We ran LDA on a neutral Te self-interstitial in ordered W0.5Mo0.5Te2 (P-6m2) (24-atom cell, from the pure elements) (remark: doubtful: it includes the strain energy of another functional's geometry) and found that its formation energy E_f is 3.51 eV.
When a neutral vacant Sb site in InPt6Sb (P4/mmm) (32-atom cell, from the pure elements) is calculated with MACE-MPA-0 (machine-learned potential), the formation energy E_f is 1.58 eV.
When a neutral interstitial Li atom in ordered Sn0.2Si0.8C (R3m) (30-atom cell, from the pure elements) is calculated with PET-OMat-S (machine-learned potential), the formation energy E_f is 1.32 eV.
When a neutral interstitial H atom in ordered Mg0.5Zn0.5Al2O4 (F-43m) (28-atom cell, from the pure elements) is calculated with SevenNet-l3i5 (machine-learned potential), the formation energy E_f is 2.74 eV.
When a neutral vacant Cl site in Na3OCl (Pm-3m) (40-atom cell, from the pure elements) is calculated with vdW-DF-C09 (remark: doubtful: it includes the strain energy of another functional's geometry), the formation energy E_f is 5.04 eV.
We ran rVV10 on a neutral vacant O site (site 1 of 6) in alpha-Bi2SeO5 (32-atom cell, from the pure elements) and found that its formation energy E_f is 2.58 eV.
We ran r2SCAN on a neutral vacant Ga site (next to 1 As and 3 Sb) in ordered Ga0.6Al0.4As0.4Sb0.6 (Cm) (30-atom cell, from the pure elements) (remark: doubtful) and found that its formation energy E_f is 2.35 eV.
We ran r2SCAN on neutral Ge on the W site (next to 1 Ge and 9 Si) in ordered W0.75Mo0.25Ge0.25Si1.75 (Pmm2) (24-atom cell, from the pure elements) and found that its formation energy E_f is 5.84 eV.